Relaxed structures from a DFT study of these cases:
- a layer of atomic H on the Si-terminated TaSi2(10-12) surface; 9.8 H atoms/nm²
- subsurface interstitial H under the Si-terminated TaSi2(10-12) surface
- inward diffusion of H at the Si-terminated TaSi2(10-12) surface
- outward diffusion of H at the Si-terminated TaSi2(10-12) surface
- the transition state for diffusion of H into the Si-terminated TaSi2(10-12) surface

They can include metastable forms, forms that only their symmetry keeps from distorting, and reference structures, such as a clean host or a free molecule. Many lattices were held, and may come from another functional. Learned potentials proposed many of the starting structures, and made any amorphous part.

A slab (10 H, 52 Si and 24 Ta atoms), relaxed in rev-vdW-DF2 with the first 24 atoms held:
86
Lattice="9.6002 0 0 0 10.607 0 0 0 23.9" pbc="T T F"
Si 1.147 6.573 5.538
Si 5.947 6.573 5.538
Si 3.547 10.157 5.5
Si 8.347 10.157 5.5
Si 2.4 2.47 5.988
Si 7.2 2.47 5.988
Si 3.654 5.536 6.361
Si 8.454 5.536 6.361
Ta 1.2 9.047 6.38
Ta 6 9.047 6.38
Ta 0 1.433 6.81
Ta 4.8 1.433 6.81
Ta 1.2 4.425 7.24
Ta 6 4.425 7.24
Si 3.654 7.937 7.259
Si 8.454 7.937 7.259
Si 2.4 0.395 7.632
Si 7.2 0.395 7.632
Si 3.547 3.315 8.12
Si 8.347 3.315 8.12
Si 1.147 6.899 8.082
Si 5.947 6.899 8.082
Si 0 9.819 8.569
Si 4.8 9.819 8.569
Si 1.252 2.262 8.937
Si 6.052 2.265 8.933
Ta 3.593 5.786 8.976
Ta 8.392 5.787 8.983
Ta 2.389 8.775 9.411
Ta 7.187 8.775 9.409
Ta 3.598 1.166 9.838
Ta 8.393 1.163 9.84
Si 1.254 4.673 9.82
Si 6.05 4.671 9.816
Si 4.797 7.751 10.231
Si 9.583 7.76 10.197
Si 1.135 0.073 10.707
Si 5.94 0.067 10.705
Si 3.536 3.643 10.68
Si 8.35 3.639 10.667
Si 2.39 6.585 11.139
Si 7.179 6.593 11.148
Si 3.648 9.643 11.541
Si 8.441 9.632 11.548
Ta 1.193 2.55 11.586
Ta 5.986 2.554 11.562
Ta 4.782 5.55 11.946
Ta 9.589 5.566 11.944
Si 3.641 1.437 12.44
Si 8.438 1.42 12.449
Ta 1.174 8.509 12.372
Ta 5.968 8.529 12.462
Si 7.238 4.494 12.746
Si 2.398 4.538 12.774
Si 1.148 0.332 13.318
Si 5.953 0.393 13.294
Si 3.514 7.443 13.289
Si 8.343 7.433 13.256
Si 4.764 3.273 13.8
Si 9.555 3.272 13.793
Si 6.04 6.2 14.085
Ta 3.543 9.887 14.107
Ta 8.353 9.865 14.125
Si 1.206 6.464 14.162
H 6.018 7.852 14.251
Ta 2.339 2.291 14.528
Ta 7.181 2.284 14.629
Ta 8.447 5.337 14.937
Ta 3.671 5.315 14.962
Si 1.25 8.88 15.013
Si 4.724 1.229 15.289
Si 9.509 1.196 15.313
Si 5.935 9.258 15.267
Si 1.324 4.431 15.577
Si 6.141 4.354 15.689
Si 8.837 7.802 15.849
Si 4.053 7.814 15.864
H 8.399 2.267 16.132
H 6.075 1.526 16.161
H 1.206 1.559 16.193
H 2.47 5.525 16.432
H 0.076 4.745 16.538
H 7.256 5.444 16.459
H 4.868 4.737 16.583
H 3.61 8.222 17.248
H 8.81 8.149 17.322

A slab (10 H, 52 Si and 24 Ta atoms), relaxed in rev-vdW-DF2 with the first 24 atoms held:
86
Lattice="9.6002 0 0 0 10.607 0 0 0 23.9" pbc="T T F"
Si 1.147 6.573 5.538
Si 5.947 6.573 5.538
Si 3.547 10.157 5.5
Si 8.347 10.157 5.5
Si 2.4 2.47 5.988
Si 7.2 2.47 5.988
Si 3.654 5.536 6.361
Si 8.454 5.536 6.361
Ta 1.2 9.047 6.38
Ta 6 9.047 6.38
Ta 0 1.433 6.81
Ta 4.8 1.433 6.81
Ta 1.2 4.425 7.24
Ta 6 4.425 7.24
Si 3.654 7.937 7.259
Si 8.454 7.937 7.259
Si 2.4 0.395 7.632
Si 7.2 0.395 7.632
Si 3.547 3.315 8.12
Si 8.347 3.315 8.12
Si 1.147 6.899 8.082
Si 5.947 6.899 8.082
Si 0 9.819 8.569
Si 4.8 9.819 8.569
Si 1.248 2.258 8.923
Si 6.053 2.26 8.933
Ta 3.594 5.783 8.982
Ta 8.389 5.787 8.978
Ta 2.391 8.773 9.402
Ta 7.19 8.773 9.413
Ta 3.591 1.155 9.841
Ta 8.39 1.162 9.849
Si 1.251 4.676 9.807
Si 6.047 4.666 9.823
Si 4.783 7.75 10.203
Si 9.598 7.754 10.212
Si 1.139 0.054 10.74
Si 5.931 0.052 10.714
Si 3.55 3.64 10.675
Si 8.321 3.641 10.672
Si 2.371 6.585 11.142
Si 7.189 6.574 11.146
Ta 1.176 2.583 11.531
Ta 5.997 2.536 11.575
Si 3.621 9.626 11.566
Si 8.451 9.623 11.564
Ta 9.587 5.532 11.939
Ta 4.791 5.57 11.952
Si 3.697 1.402 12.422
Ta 1.162 8.508 12.433
Ta 5.971 8.496 12.393
Si 8.423 1.401 12.46
Si 2.417 4.513 12.76
Si 7.185 4.53 12.775
H 1.392 1.476 13.066
Si 3.52 7.413 13.25
Si 5.973 0.32 13.336
Si 8.325 7.402 13.264
Si 9.52 3.318 13.728
Si 4.754 3.251 13.804
Si 1.169 0 13.974
Si 1.206 6.342 14.134
Ta 8.346 9.84 14.13
Si 5.996 6.431 14.205
Ta 3.602 9.826 14.166
Ta 2.349 2.256 14.469
Ta 7.168 2.264 14.609
Ta 3.612 5.275 14.966
Ta 8.411 5.318 14.957
Si 5.981 8.765 15.031
Si 1.171 8.537 15.204
Si 4.745 1.231 15.262
Si 9.433 1.24 15.589
Si 1.282 4.276 15.627
Si 6.083 4.391 15.595
Si 3.645 7.745 15.885
Si 8.433 7.789 15.907
H 6.106 1.498 16.144
H 8.258 2.416 16.142
H 2.4 5.372 16.442
H 0.012 4.668 16.531
H 7.228 5.33 16.489
H 4.822 4.674 16.56
H 0.213 0.898 17.004
H 3.718 8.132 17.345
H 8.326 8.19 17.361

A slab (10 H, 52 Si and 24 Ta atoms), relaxed in rev-vdW-DF2 with the first 24 atoms held:
86
Lattice="9.6002 0 0 0 10.607 0 0 0 23.9" pbc="T T F"
Si 1.147 6.573 5.538
Si 5.947 6.573 5.538
Si 3.547 10.157 5.5
Si 8.347 10.157 5.5
Si 2.4 2.47 5.988
Si 7.2 2.47 5.988
Si 3.654 5.536 6.361
Si 8.454 5.536 6.361
Ta 1.2 9.047 6.38
Ta 6 9.047 6.38
Ta 0 1.433 6.81
Ta 4.8 1.433 6.81
Ta 1.2 4.425 7.24
Ta 6 4.425 7.24
Si 3.654 7.937 7.259
Si 8.454 7.937 7.259
Si 2.4 0.395 7.632
Si 7.2 0.395 7.632
Si 3.547 3.315 8.12
Si 8.347 3.315 8.12
Si 1.147 6.899 8.082
Si 5.947 6.899 8.082
Si 0 9.819 8.569
Si 4.8 9.819 8.569
Si 1.246 2.259 8.939
Si 6.051 2.258 8.946
Ta 3.59 5.783 8.977
Ta 8.388 5.784 8.981
Ta 2.386 8.777 9.406
Ta 7.186 8.776 9.403
Ta 8.396 1.166 9.844
Si 1.226 4.68 9.815
Si 6.059 4.661 9.822
Ta 3.6 1.171 9.853
Si 4.792 7.755 10.201
Si 9.583 7.758 10.196
Si 3.46 3.668 10.621
Si 1.134 0.069 10.713
Si 5.939 0.064 10.721
Si 8.342 3.637 10.695
Si 2.38 6.588 11.13
Si 7.19 6.585 11.142
Si 3.65 9.626 11.543
Si 8.443 9.625 11.542
Ta 1.202 2.546 11.595
Ta 5.997 2.545 11.613
Ta 4.787 5.584 11.933
Ta 9.593 5.564 11.95
H 4.655 3.711 12.28
Ta 1.171 8.505 12.375
Ta 5.969 8.511 12.404
Si 3.636 1.386 12.465
Si 8.433 1.413 12.459
Si 2.379 4.549 12.784
Si 7.217 4.545 12.787
Si 1.167 0.313 13.33
Si 3.519 7.423 13.259
Si 8.329 7.419 13.253
Si 5.961 0.324 13.372
Si 9.547 3.266 13.795
Si 4.76 3.115 14.03
Ta 3.572 9.833 14.128
Ta 8.382 9.846 14.105
Si 6.01 6.417 14.158
Si 1.204 6.459 14.174
Ta 2.332 2.277 14.541
Ta 7.178 2.267 14.633
Ta 3.652 5.289 14.964
Ta 8.45 5.339 14.953
Si 1.23 8.833 15.016
Si 6.042 8.788 15.046
Si 9.515 1.188 15.306
Si 4.733 1.11 15.395
Si 1.304 4.415 15.577
Si 6.129 4.421 15.62
Si 3.954 7.774 15.85
Si 8.7 7.81 15.844
H 8.407 2.264 16.135
H 6.128 1.379 16.189
H 1.22 1.514 16.192
H 2.456 5.49 16.428
H 0.058 4.75 16.543
H 7.269 5.438 16.468
H 4.873 4.791 16.568
H 3.792 8.141 17.306
H 8.675 8.179 17.31

A slab (10 H, 52 Si and 24 Ta atoms), relaxed in rev-vdW-DF2 with the first 24 atoms held:
86
Lattice="9.6002 0 0 0 10.607 0 0 0 23.9" pbc="T T F"
Si 1.147 6.573 5.538
Si 5.947 6.573 5.538
Si 3.547 10.157 5.5
Si 8.347 10.157 5.5
Si 2.4 2.47 5.988
Si 7.2 2.47 5.988
Si 3.654 5.536 6.361
Si 8.454 5.536 6.361
Ta 1.2 9.047 6.38
Ta 6 9.047 6.38
Ta 0 1.433 6.81
Ta 4.8 1.433 6.81
Ta 1.2 4.425 7.24
Ta 6 4.425 7.24
Si 3.654 7.937 7.259
Si 8.454 7.937 7.259
Si 2.4 0.395 7.632
Si 7.2 0.395 7.632
Si 3.547 3.315 8.12
Si 8.347 3.315 8.12
Si 1.147 6.899 8.082
Si 5.947 6.899 8.082
Si 0 9.819 8.569
Si 4.8 9.819 8.569
Si 1.252 2.262 8.939
Si 6.049 2.259 8.938
Ta 3.584 5.782 8.983
Ta 8.388 5.785 8.991
Ta 2.385 8.776 9.408
Ta 7.188 8.768 9.414
Ta 3.598 1.163 9.84
Ta 8.39 1.162 9.841
Si 1.239 4.665 9.827
Si 6.036 4.661 9.821
Si -0.001 7.796 10.115
Si 4.783 7.747 10.208
Si 1.136 0.079 10.708
Si 5.936 0.066 10.714
Si 3.535 3.638 10.689
Si 8.323 3.635 10.694
Si 2.38 6.563 11.144
Si 7.148 6.559 11.142
Si 3.65 9.637 11.539
Si 8.43 9.647 11.55
Ta 1.186 2.545 11.593
Ta 5.979 2.548 11.58
Ta 9.572 5.54 11.969
Ta 4.779 5.556 11.959
H 9.279 7.408 12.069
Si 3.638 1.42 12.448
Ta 1.186 8.523 12.368
Ta 5.959 8.506 12.407
Si 8.425 1.415 12.454
Si 2.393 4.523 12.78
Si 7.168 4.522 12.795
Si 3.517 7.428 13.25
Si 1.153 0.328 13.324
Si 5.957 0.338 13.336
Si 8.144 7.385 13.422
Si 4.74 3.239 13.824
Si 9.536 3.271 13.788
Ta 3.561 9.846 14.116
Ta 8.372 9.844 14.115
Si 1.215 6.444 14.193
Si 5.939 6.428 14.202
Ta 2.319 2.279 14.535
Ta 7.164 2.267 14.622
Ta 3.624 5.294 14.973
Ta 8.435 5.33 14.961
Si 1.231 8.84 15.013
Si 6 8.861 15.058
Si 4.71 1.208 15.287
Si 9.503 1.187 15.306
Si 1.291 4.397 15.597
Si 6.097 4.385 15.614
Si 3.915 7.788 15.842
Si 8.797 7.796 15.88
H 6.081 1.469 16.148
H 8.391 2.274 16.119
H 1.194 1.527 16.2
H 7.231 5.397 16.466
H 2.442 5.471 16.457
H 0.043 4.737 16.556
H 4.837 4.718 16.565
H 3.788 8.148 17.304
H 8.711 8.181 17.339

A slab (10 H, 52 Si and 24 Ta atoms), relaxed in rev-vdW-DF2 with the first 24 atoms held:
86
Lattice="9.6002 0 0 0 10.607 0 0 0 23.9" pbc="T T F"
Si 1.147 6.573 5.538
Si 5.947 6.573 5.538
Si 3.547 10.157 5.5
Si 8.347 10.157 5.5
Si 2.4 2.47 5.988
Si 7.2 2.47 5.988
Si 3.654 5.536 6.361
Si 8.454 5.536 6.361
Ta 1.2 9.047 6.38
Ta 6 9.047 6.38
Ta 0 1.433 6.81
Ta 4.8 1.433 6.81
Ta 1.2 4.425 7.24
Ta 6 4.425 7.24
Si 3.654 7.937 7.259
Si 8.454 7.937 7.259
Si 2.4 0.395 7.632
Si 7.2 0.395 7.632
Si 3.547 3.315 8.12
Si 8.347 3.315 8.12
Si 1.147 6.899 8.082
Si 5.947 6.899 8.082
Si 0 9.819 8.569
Si 4.8 9.819 8.569
Si 1.25 2.262 8.939
Si 6.054 2.27 8.931
Ta 3.591 5.784 8.983
Ta 8.392 5.785 8.984
Ta 2.394 8.783 9.419
Ta 7.195 8.766 9.401
Ta 3.593 1.167 9.843
Ta 8.391 1.162 9.841
Si 1.246 4.669 9.822
Si 6.045 4.681 9.81
Si 4.796 7.746 10.216
Si 9.588 7.756 10.197
Si 5.932 0.049 10.658
Si 1.127 0.064 10.718
Si 3.533 3.644 10.683
Si 8.333 3.641 10.681
Si 2.387 6.578 11.14
Si 7.186 6.581 11.147
Ta 1.183 2.538 11.591
Ta 5.976 2.57 11.563
Si 3.675 9.645 11.567
Si 8.437 9.627 11.557
Ta 9.591 5.56 11.949
Ta 4.791 5.556 11.951
H 5.746 0.886 12.263
Si 3.587 1.441 12.444
Ta 1.179 8.501 12.374
Ta 5.967 8.505 12.427
Si 8.409 1.42 12.456
Si 2.394 4.533 12.771
Si 7.199 4.525 12.774
Si 8.335 7.418 13.245
Si 1.17 0.311 13.337
Si 3.521 7.428 13.256
Si 6.017 0.078 13.843
Si 4.757 3.243 13.804
Si 9.538 3.273 13.781
Si 6.014 6.397 14.135
Ta 8.415 9.836 14.135
Si 1.202 6.456 14.184
Ta 3.572 9.842 14.155
Ta 2.317 2.291 14.541
Ta 7.174 2.28 14.649
Ta 3.633 5.292 14.97
Ta 8.433 5.326 14.962
Si 1.199 8.801 15.015
Si 6.025 8.619 15.178
Si 9.513 1.213 15.298
Si 4.629 1.309 15.354
Si 1.286 4.415 15.582
Si 6.092 4.423 15.593
Si 3.749 7.775 15.883
Si 8.47 7.793 15.872
H 8.395 2.302 16.129
H 1.195 1.543 16.207
H 5.97 1.691 16.225
H 2.436 5.461 16.443
H 7.228 5.4 16.466
H 0.041 4.743 16.551
H 4.828 4.722 16.558
H 3.604 8.146 17.34
H 8.547 8.174 17.334

A slab (10 H, 52 Si and 24 Ta atoms), relaxed in rev-vdW-DF2 with the first 24 atoms held:
86
Lattice="9.6002 0 0 0 10.607 0 0 0 23.9" pbc="T T F"
Si 1.147 6.573 5.538
Si 5.947 6.573 5.538
Si 3.547 10.157 5.5
Si 8.347 10.157 5.5
Si 2.4 2.47 5.988
Si 7.2 2.47 5.988
Si 3.654 5.536 6.361
Si 8.454 5.536 6.361
Ta 1.2 9.047 6.38
Ta 6 9.047 6.38
Ta 0 1.433 6.81
Ta 4.8 1.433 6.81
Ta 1.2 4.425 7.24
Ta 6 4.425 7.24
Si 3.654 7.937 7.259
Si 8.454 7.937 7.259
Si 2.4 0.395 7.632
Si 7.2 0.395 7.632
Si 3.547 3.315 8.12
Si 8.347 3.315 8.12
Si 1.147 6.899 8.082
Si 5.947 6.899 8.082
Si 0 9.819 8.569
Si 4.8 9.819 8.569
Si 1.255 2.27 8.922
Si 6.054 2.265 8.939
Ta 3.591 5.782 8.983
Ta 8.387 5.782 8.984
Ta 2.385 8.781 9.411
Ta 7.187 8.772 9.404
Ta 3.62 1.173 9.845
Ta 8.395 1.167 9.848
Si 1.247 4.673 9.823
Si 6.044 4.67 9.824
Si 4.795 7.746 10.205
Si 9.582 7.746 10.198
Si 5.949 0.064 10.72
Si 8.337 3.646 10.695
Si 3.542 3.662 10.692
Si 1.013 10.598 10.709
Si 2.388 6.58 11.141
Si 7.187 6.577 11.149
H 2.371 1.087 11.295
Si 3.672 9.606 11.54
Ta 1.174 2.55 11.583
Ta 5.988 2.553 11.584
Si 8.412 9.612 11.563
Ta 4.798 5.571 11.965
Ta 9.597 5.567 11.953
Ta 1.171 8.513 12.374
Ta 5.967 8.51 12.407
Si 3.776 1.415 12.53
Si 8.422 1.419 12.463
Si 2.398 4.535 12.781
Si 7.196 4.537 12.79
Si 3.52 7.436 13.256
Si 8.333 7.426 13.252
Si 1.159 0.313 13.382
Si 5.989 0.324 13.388
Si 4.769 3.287 13.837
Si 9.552 3.276 13.792
Ta 3.579 9.863 14.121
Ta 8.391 9.856 14.122
Si 6.014 6.443 14.181
Si 1.205 6.464 14.181
Ta 2.342 2.293 14.533
Ta 7.174 2.294 14.634
Ta 3.639 5.32 14.977
Ta 8.443 5.34 14.96
Si 1.223 8.827 15.02
Si 6.027 8.797 15.053
Si 4.709 1.245 15.311
Si 9.499 1.21 15.327
Si 1.302 4.422 15.584
Si 6.111 4.424 15.623
Si 8.631 7.818 15.848
Si 3.879 7.806 15.857
H 8.391 2.306 16.133
H 1.183 1.544 16.22
H 6.08 1.527 16.17
H 2.442 5.498 16.448
H 0.046 4.751 16.545
H 7.252 5.439 16.468
H 4.848 4.751 16.573
H 3.756 8.191 17.312
H 8.628 8.182 17.316

A slab (10 H, 52 Si and 24 Ta atoms), relaxed in rev-vdW-DF2 with the first 24 atoms held:
86
Lattice="9.6002 0 0 0 10.607 0 0 0 23.9" pbc="T T F"
Si 1.147 6.573 5.538
Si 5.947 6.573 5.538
Si 3.547 10.157 5.5
Si 8.347 10.157 5.5
Si 2.4 2.47 5.988
Si 7.2 2.47 5.988
Si 3.654 5.536 6.361
Si 8.454 5.536 6.361
Ta 1.2 9.047 6.38
Ta 6 9.047 6.38
Ta 0 1.433 6.81
Ta 4.8 1.433 6.81
Ta 1.2 4.425 7.24
Ta 6 4.425 7.24
Si 3.654 7.937 7.259
Si 8.454 7.937 7.259
Si 2.4 0.395 7.632
Si 7.2 0.395 7.632
Si 3.547 3.315 8.12
Si 8.347 3.315 8.12
Si 1.147 6.899 8.082
Si 5.947 6.899 8.082
Si 0 9.819 8.569
Si 4.8 9.819 8.569
Si 1.254 2.263 8.939
Si 6.051 2.26 8.937
Ta 3.592 5.783 8.981
Ta 8.395 5.782 8.98
Ta 2.385 8.777 9.408
Ta 7.186 8.775 9.402
Ta 3.599 1.167 9.838
Ta 8.392 1.166 9.841
Si 1.247 4.668 9.822
Si 6.044 4.659 9.818
Si 4.785 7.753 10.204
Si 9.586 7.755 10.205
Si 1.137 0.079 10.703
Si 5.939 0.07 10.712
Si 3.542 3.643 10.686
Si 8.333 3.644 10.693
Si 2.385 6.576 11.134
Si 7.164 6.577 11.109
Si 3.654 9.644 11.537
Si 8.444 9.638 11.525
Ta 1.193 2.55 11.593
Ta 5.986 2.552 11.578
Ta 4.791 5.562 11.952
Ta 9.586 5.564 11.951
Si 3.641 1.429 12.445
Si 8.431 1.429 12.449
Ta 1.206 8.523 12.379
Ta 5.967 8.515 12.404
Si 2.401 4.533 12.772
Si 7.185 4.532 12.788
Si 8.182 7.336 13.246
Si 3.533 7.429 13.248
Si 1.167 0.344 13.317
Si 5.954 0.344 13.338
Si 4.748 3.248 13.821
Si 9.542 3.288 13.789
H 9.535 8.417 13.767
Ta 8.364 9.848 14.096
Ta 3.564 9.854 14.115
Si 1.234 6.428 14.16
Si 5.972 6.442 14.195
Ta 2.325 2.29 14.536
Ta 7.17 2.281 14.615
Ta 3.639 5.3 14.968
Ta 8.437 5.358 14.963
Si 1.305 8.783 15.124
Si 6.009 8.828 15.052
Si 4.706 1.222 15.289
Si 9.5 1.197 15.29
Si 1.297 4.415 15.599
Si 6.107 4.403 15.605
Si 3.93 7.789 15.855
Si 8.654 7.835 15.908
H 6.074 1.5 16.147
H 8.387 2.28 16.114
H 1.179 1.536 16.203
H 2.455 5.487 16.449
H 7.236 5.402 16.469
H 4.843 4.722 16.558
H 0.051 4.776 16.553
H 3.804 8.148 17.318
H 8.621 8.233 17.365

A slab (10 H, 52 Si and 24 Ta atoms), relaxed in rev-vdW-DF2 with the first 24 atoms held:
86
Lattice="9.6002 0 0 0 10.607 0 0 0 23.9" pbc="T T F"
Si 1.147 6.573 5.538
Si 5.947 6.573 5.538
Si 3.547 10.157 5.5
Si 8.347 10.157 5.5
Si 2.4 2.47 5.988
Si 7.2 2.47 5.988
Si 3.654 5.536 6.361
Si 8.454 5.536 6.361
Ta 1.2 9.047 6.38
Ta 6 9.047 6.38
Ta 0 1.433 6.81
Ta 4.8 1.433 6.81
Ta 1.2 4.425 7.24
Ta 6 4.425 7.24
Si 3.654 7.937 7.259
Si 8.454 7.937 7.259
Si 2.4 0.395 7.632
Si 7.2 0.395 7.632
Si 3.547 3.315 8.12
Si 8.347 3.315 8.12
Si 1.147 6.899 8.082
Si 5.947 6.899 8.082
Si 0 9.819 8.569
Si 4.8 9.819 8.569
Si 1.251 2.26 8.937
Si 6.052 2.265 8.939
Ta 3.595 5.782 8.98
Ta 8.392 5.784 8.982
Ta 2.387 8.775 9.408
Ta 7.186 8.777 9.403
Ta 3.596 1.166 9.843
Ta 8.394 1.166 9.837
Si 1.247 4.66 9.818
Si 6.046 4.67 9.822
Si 4.791 7.75 10.217
Si 9.582 7.757 10.193
Si 1.136 0.074 10.706
Si 5.94 0.075 10.706
Si 3.543 3.648 10.691
Si 8.332 3.64 10.688
Si 2.368 6.576 11.11
Si 7.186 6.582 11.144
Si 3.652 9.646 11.531
Si 8.448 9.634 11.535
Ta 1.194 2.548 11.588
Ta 5.984 2.556 11.584
Ta 9.588 5.554 11.94
Ta 4.788 5.572 11.96
Si 3.642 1.433 12.446
Si 8.427 1.423 12.448
Ta 1.172 8.509 12.372
Ta 5.999 8.531 12.413
Si 2.396 4.534 12.778
Si 7.194 4.53 12.78
Si 8.343 7.417 13.247
Si 1.149 0.328 13.316
Si 5.968 0.369 13.335
Si 3.396 7.363 13.255
Si 4.744 3.255 13.831
Si 9.543 3.275 13.786
H 4.817 8.485 13.863
Ta 3.544 9.849 14.116
Ta 8.365 9.852 14.096
Si 6.037 6.412 14.161
Si 1.176 6.461 14.181
Ta 2.33 2.28 14.531
Ta 7.168 2.287 14.621
Ta 3.647 5.326 14.972
Ta 8.444 5.334 14.951
Si 1.206 8.863 15.017
Si 6.139 8.762 15.185
Si 4.712 1.209 15.285
Si 9.498 1.193 15.3
Si 1.308 4.413 15.579
Si 6.106 4.411 15.613
Si 3.965 7.808 15.918
Si 8.738 7.808 15.856
H 8.386 2.28 16.123
H 1.181 1.521 16.202
H 6.074 1.509 16.151
H 2.443 5.493 16.441
H 0.058 4.748 16.539
H 7.251 5.413 16.465
H 4.85 4.755 16.567
H 8.728 8.163 17.327
H 3.786 8.186 17.369

A slab (10 H, 52 Si and 24 Ta atoms), relaxed in rev-vdW-DF2 with the first 24 atoms held:
86
Lattice="9.6002 0 0 0 10.607 0 0 0 23.9" pbc="T T F"
Si 1.147 6.573 5.538
Si 5.947 6.573 5.538
Si 3.547 10.157 5.5
Si 8.347 10.157 5.5
Si 2.4 2.47 5.988
Si 7.2 2.47 5.988
Si 3.654 5.536 6.361
Si 8.454 5.536 6.361
Ta 1.2 9.047 6.38
Ta 6 9.047 6.38
Ta 0 1.433 6.81
Ta 4.8 1.433 6.81
Ta 1.2 4.425 7.24
Ta 6 4.425 7.24
Si 3.654 7.937 7.259
Si 8.454 7.937 7.259
Si 2.4 0.395 7.632
Si 7.2 0.395 7.632
Si 3.547 3.315 8.12
Si 8.347 3.315 8.12
Si 1.147 6.899 8.082
Si 5.947 6.899 8.082
Si 0 9.819 8.569
Si 4.8 9.819 8.569
Si 1.25 2.262 8.938
Si 6.055 2.261 8.938
Ta 3.592 5.782 8.977
Ta 8.391 5.786 8.981
Ta 2.386 8.78 9.399
Ta 7.184 8.777 9.402
Ta 3.595 1.162 9.845
Ta 8.391 1.165 9.839
Si 1.251 4.67 9.817
Si 6.046 4.665 9.823
Si 4.783 7.757 10.198
Si 9.589 7.757 10.194
Si 1.134 0.071 10.71
Si 5.93 0.062 10.724
Si 3.541 3.644 10.684
Si 8.336 3.637 10.685
Si 2.382 6.59 11.128
Si 7.185 6.583 11.139
Si 3.642 9.631 11.548
Si 8.438 9.63 11.537
Ta 5.992 2.545 11.573
Ta 1.191 2.552 11.584
Ta 9.59 5.561 11.937
Ta 4.788 5.572 11.957
Si 3.639 1.422 12.449
Ta 1.165 8.511 12.382
Ta 5.968 8.515 12.39
Si 8.428 1.419 12.453
Si 7.197 4.534 12.77
Si 2.385 4.551 12.761
Si 3.515 7.45 13.248
Si 8.338 7.429 13.239
Si 1.173 0.322 13.323
Si 5.946 0.331 13.39
Si 4.751 3.318 13.744
Si 9.515 3.29 13.774
Ta 8.382 9.865 14.093
Si 6.015 6.428 14.154
Si 1.201 6.475 14.159
Ta 3.591 9.858 14.178
Ta 2.313 2.328 14.504
Ta 7.152 2.277 14.629
Ta 8.429 5.347 14.944
Ta 3.635 5.315 14.955
Si 6.107 8.738 15.026
Si 1.213 8.835 15.03
Si 9.514 1.224 15.272
Si 4.618 1.351 15.283
Si 6.097 4.412 15.597
Si 1.283 4.455 15.561
Si 3.981 7.792 15.843
Si 8.701 7.832 15.844
H 4.225 10.439 15.904
H 8.393 2.284 16.117
H 1.228 1.582 16.161
H 5.954 1.561 16.186
H 7.227 5.432 16.449
H 2.44 5.512 16.432
H 4.829 4.728 16.545
H 0.037 4.766 16.534
H 3.871 8.137 17.31
H 8.631 8.202 17.308

A slab (10 H, 52 Si and 24 Ta atoms), relaxed in rev-vdW-DF2 with the first 24 atoms held:
86
Lattice="9.6002 0 0 0 10.607 0 0 0 23.9" pbc="T T F"
Si 1.147 6.573 5.538
Si 5.947 6.573 5.538
Si 3.547 10.157 5.5
Si 8.347 10.157 5.5
Si 2.4 2.47 5.988
Si 7.2 2.47 5.988
Si 3.654 5.536 6.361
Si 8.454 5.536 6.361
Ta 1.2 9.047 6.38
Ta 6 9.047 6.38
Ta 0 1.433 6.81
Ta 4.8 1.433 6.81
Ta 1.2 4.425 7.24
Ta 6 4.425 7.24
Si 3.654 7.937 7.259
Si 8.454 7.937 7.259
Si 2.4 0.395 7.632
Si 7.2 0.395 7.632
Si 3.547 3.315 8.12
Si 8.347 3.315 8.12
Si 1.147 6.899 8.082
Si 5.947 6.899 8.082
Si 0 9.819 8.569
Si 4.8 9.819 8.569
Si 1.252 2.264 8.937
Si 6.052 2.264 8.939
Ta 3.592 5.783 8.981
Ta 8.391 5.782 8.975
Ta 2.389 8.779 9.407
Ta 7.182 8.776 9.4
Ta 3.597 1.163 9.849
Ta 8.397 1.169 9.832
Si 1.255 4.667 9.819
Si 6.045 4.669 9.822
Si 4.784 7.754 10.205
Si 9.587 7.75 10.191
Si 1.142 0.072 10.704
Si 5.933 0.073 10.715
Si 3.544 3.643 10.695
Si 8.331 3.641 10.683
Si 2.392 6.584 11.143
Si 7.188 6.58 11.135
Si 8.447 9.634 11.515
Ta 1.199 2.547 11.587
Ta 5.98 2.558 11.585
Si 3.642 9.621 11.563
Ta 9.592 5.551 11.928
Ta 4.791 5.571 11.962
Si 8.435 1.427 12.443
Ta 1.16 8.507 12.37
Ta 5.982 8.519 12.38
Si 3.639 1.418 12.469
Si 2.396 4.545 12.78
Si 7.196 4.537 12.777
Si 8.347 7.426 13.225
Si 1.171 0.333 13.314
Si 5.956 0.346 13.343
Si 3.513 7.43 13.277
Si 4.74 3.264 13.824
Si 9.541 3.3 13.767
Si 6.042 6.438 14.137
Si 1.202 6.479 14.146
Ta 8.362 9.873 14.055
Ta 3.581 9.814 14.202
Ta 2.318 2.304 14.54
Ta 7.17 2.286 14.61
Ta 8.442 5.36 14.944
Ta 3.663 5.337 14.972
Si 6.121 8.831 14.993
Si 1.074 8.869 14.982
Si 4.704 1.232 15.293
Si 9.506 1.212 15.271
Si 1.304 4.447 15.566
Si 6.111 4.411 15.596
Si 8.601 7.851 15.846
Si 4.266 7.736 15.982
H 3.234 9.056 15.952
H 6.073 1.498 16.149
H 8.403 2.296 16.1
H 1.19 1.538 16.187
H 2.437 5.521 16.424
H 0.058 4.789 16.531
H 7.239 5.417 16.45
H 4.856 4.747 16.558
H 8.535 8.262 17.298
H 4.508 7.954 17.459
